Within DFT-r2SCAN, CoTeSe (P213) is found to have an elastic constant (C11) of 142 GPa, an elastic constant (C12) of 41.9 GPa and an elastic constant (C44) of 51.1 GPa.
Within DFT-r2SCAN, Ba₂HoCu₄O₈ (Cmmm, #65) is found to have an elastic constant (C44) of 18.3 GPa, an elastic constant (C55) of 84.5 GPa and an elastic constant (C66) of 59.4 GPa.
Sr2AgBiO6 (P21/c) was studied in DFT-r2SCAN, where its elastic constant (C46) equals 17.6 GPa.
La₂YIn (P4/mmm, #123) was studied in DFT-r2SCAN, where its elastic constant (C11) equals 74.4 GPa, its elastic constant (C12) equals 16.3 GPa, its elastic constant (C13) equals 30.7 GPa, its elastic constant (C33) equals 79.1 GPa, its elastic constant (C44) equals 36.5 GPa and its elastic constant (C66) equals 26.0 GPa.
Within DFT-r2SCAN, La2Au3Ge (Pmm2) is found to have an elastic constant (C44) of 36.1 GPa, an elastic constant (C55) of 17.3 GPa and an elastic constant (C66) of 25.8 GPa.
Within r²SCAN+U, CaCr(PO₄)₂ (P3̄, #147) (remark: elastically unstable) is found to have an elastic constant (C11) of 82.1 GPa, an elastic constant (C12) of 63.8 GPa, an elastic constant (C13) of 43.0 GPa, an elastic constant (C33) of 90.1 GPa, an elastic constant (C44) of -38.2 GPa and an elastic constant (C14) of -48.6 GPa.
Within r²SCAN+rVV10, Ba₄RuCuZn₂ (P6̄m2, #187) is found to have an elastic constant (C11) of 43.6 GPa, an elastic constant (C12) of 26.4 GPa, an elastic constant (C13) of 7.9 GPa, an elastic constant (C33) of 23.0 GPa and an elastic constant (C44) of 2.3 GPa.
Zr₃NiIr₂GaAl₂ (Amm2, #38) was studied in DFT-r2SCAN, where its elastic constant (C44) equals 80.8 GPa, its elastic constant (C55) equals 101 GPa and its elastic constant (C66) equals 103 GPa.
Within DFT-r2SCAN, Y₁₂Cu₆In (Im3̄, #204) is found to have an elastic constant (C11) of 97.0 GPa, an elastic constant (C12) of 39.4 GPa and an elastic constant (C44) of 32.1 GPa.
Within r²SCAN+rVV10, Hg₂ZnTe₃ (Cc, #9) is found to have an elastic constant (C46) of -6.5 GPa.
Hg₂SnS₂Br₂ (P2₁/c, #14) was studied in r²SCAN+rVV10, where its elastic constant (C11) equals 27.2 GPa, its elastic constant (C12) equals 20.0 GPa, its elastic constant (C13) equals 19.6 GPa, its elastic constant (C22) equals 40.9 GPa, its elastic constant (C23) equals 18.6 GPa and its elastic constant (C33) equals 34.5 GPa.
Ti₅ZnGa₃ (P6₃/mcm, #193) was studied in DFT-r2SCAN, where its elastic constant (C11) equals 249 GPa, its elastic constant (C12) equals 90.3 GPa, its elastic constant (C13) equals 48.5 GPa, its elastic constant (C33) equals 245 GPa and its elastic constant (C44) equals 67.2 GPa.
Within DFT-r2SCAN, Sr₂Pd₃In (R3̄m, #166) is found to have an elastic constant (C11) of 118 GPa, an elastic constant (C12) of 41.6 GPa, an elastic constant (C13) of 56.0 GPa, an elastic constant (C33) of 144 GPa, an elastic constant (C44) of 19.5 GPa and an elastic constant (C14) of 6.4 GPa.
Within DFT-r2SCAN, Ga₄SnO₇ (Pmn2₁, #31) is found to have an elastic constant (C11) of 98.3 GPa, an elastic constant (C12) of 31.1 GPa, an elastic constant (C13) of 17.0 GPa, an elastic constant (C22) of 103 GPa, an elastic constant (C23) of 16.0 GPa and an elastic constant (C33) of 68.0 GPa.
Within DFT-r2SCAN, Ba₄Sn₃O₁₀ (Cmce, #64) is found to have an elastic constant (C44) of 50.8 GPa, an elastic constant (C55) of 33.0 GPa and an elastic constant (C66) of 28.9 GPa.
LaRuGa₃ (Pm3̄m, #221) was studied in DFT-r2SCAN, where its elastic constant (C11) equals 162 GPa, its elastic constant (C12) equals 78.9 GPa and its elastic constant (C44) equals 68.7 GPa.
Within DFT-r2SCAN, LaY2Pd4Ga2 (C2/m) is found to have an elastic constant (C44) of 39.2 GPa, an elastic constant (C55) of 25.2 GPa, an elastic constant (C66) of 21.7 GPa, an elastic constant (C15) of -6.0 GPa, an elastic constant (C25) of -1.9 GPa and an elastic constant (C35) of 7.1 GPa.
Within DFT-r2SCAN, Au4ZnSn (P2/m) is found to have an elastic constant (C11) of 104 GPa, an elastic constant (C12) of 96.2 GPa, an elastic constant (C13) of 103 GPa, an elastic constant (C22) of 111 GPa, an elastic constant (C23) of 106 GPa and an elastic constant (C33) of 183 GPa.
Within DFT-r2SCAN, NbFe₃Al₂ (C2/m, #12) is found to have an elastic constant (C11) of 271 GPa, an elastic constant (C12) of 56.5 GPa, an elastic constant (C13) of 69.4 GPa, an elastic constant (C22) of 294 GPa, an elastic constant (C23) of 38.3 GPa and an elastic constant (C33) of 226 GPa.
TiV₃Sb₂(PO₄)₆ (P1, #1) was studied in r²SCAN+U, where its elastic constant (C45) equals 9.0 GPa, its elastic constant (C46) equals -0.2 GPa and its elastic constant (C56) equals -2.3 GPa.
Within DFT-r2SCAN, La₂NiCuGe₄ (Amm2, #38) is found to have an elastic constant (C11) of 158 GPa, an elastic constant (C12) of 57.4 GPa, an elastic constant (C13) of 74.4 GPa, an elastic constant (C22) of 140 GPa, an elastic constant (C23) of 66.1 GPa and an elastic constant (C33) of 166 GPa.
Within DFT-r2SCAN, YPdAl3 (Pnma) is found to have an elastic constant (C11) of 178 GPa, an elastic constant (C12) of 56.7 GPa, an elastic constant (C13) of 63.8 GPa, an elastic constant (C22) of 171 GPa, an elastic constant (C23) of 68.8 GPa and an elastic constant (C33) of 164 GPa.
CuP₁₀ (P1̄, #2) was studied in r²SCAN+rVV10, where its elastic constant (C24) equals -28.1 GPa, its elastic constant (C25) equals 1.9 GPa, its elastic constant (C26) equals -6.7 GPa, its elastic constant (C34) equals -44.3 GPa, its elastic constant (C35) equals -2.7 GPa and its elastic constant (C36) equals -2.7 GPa.
CsVOF3 (Pbam) was studied in r²SCAN+U, where its elastic constant (C11) equals 53.6 GPa, its elastic constant (C12) equals 21.7 GPa, its elastic constant (C13) equals 21.1 GPa, its elastic constant (C22) equals 35.5 GPa, its elastic constant (C23) equals 14.3 GPa and its elastic constant (C33) equals 132 GPa.
BaZr(AsO4)2 (P-3) was studied in DFT-r2SCAN, where its elastic constant (C11) equals 64.2 GPa, its elastic constant (C12) equals -0.3 GPa, its elastic constant (C13) equals 29.7 GPa, its elastic constant (C33) equals 69.7 GPa, its elastic constant (C44) equals 35.4 GPa and its elastic constant (C14) equals 5.9 GPa.
Cr₂GeO₄F₂ (Pnma, #62) was studied in r²SCAN+U, where its elastic constant (C11) equals 224 GPa, its elastic constant (C12) equals 75.0 GPa, its elastic constant (C13) equals 98.7 GPa, its elastic constant (C22) equals 208 GPa, its elastic constant (C23) equals 74.2 GPa and its elastic constant (C33) equals 181 GPa.
Within r²SCAN+rVV10, NbWS₄ (Pm, #6) is found to have an elastic constant (C44) of 14.1 GPa, an elastic constant (C55) of 14.4 GPa, an elastic constant (C66) of 80.5 GPa, an elastic constant (C15) of -3.8 GPa, an elastic constant (C25) of 3.3 GPa and an elastic constant (C35) of -0.2 GPa.
Within DFT-r2SCAN, Fe₄RhAl₅ (Pmmm, #47) is found to have an elastic constant (C11) of 244 GPa, an elastic constant (C12) of 122 GPa, an elastic constant (C13) of 69.5 GPa, an elastic constant (C22) of 157 GPa, an elastic constant (C23) of 111 GPa and an elastic constant (C33) of 334 GPa.
Within r²SCAN+rVV10, Ba₂MgAsP (Cmc2₁, #36) is found to have an elastic constant (C44) of 23.1 GPa, an elastic constant (C55) of 31.1 GPa and an elastic constant (C66) of 28.0 GPa.
Within DFT-r2SCAN, Hf₃Zr₂Co₂ (C2/m, #12) is found to have an elastic constant (C44) of 48.0 GPa, an elastic constant (C55) of 37.3 GPa, an elastic constant (C66) of 56.5 GPa, an elastic constant (C15) of 2.4 GPa, an elastic constant (C25) of 1.9 GPa and an elastic constant (C35) of 2.7 GPa.
Within DFT-r2SCAN, Ti2Zn3 (P4/m) is found to have an elastic constant (C11) of 160 GPa, an elastic constant (C12) of 74.8 GPa, an elastic constant (C13) of 94.2 GPa, an elastic constant (C33) of 136 GPa, an elastic constant (C44) of 85.6 GPa and an elastic constant (C66) of 50.0 GPa.
Within DFT-r2SCAN, Y₃CrAl₃Sn₂ (P6̄2m, #189) is found to have an elastic constant (C11) of 132 GPa, an elastic constant (C12) of 39.8 GPa, an elastic constant (C13) of 47.8 GPa, an elastic constant (C33) of 155 GPa and an elastic constant (C44) of 69.1 GPa.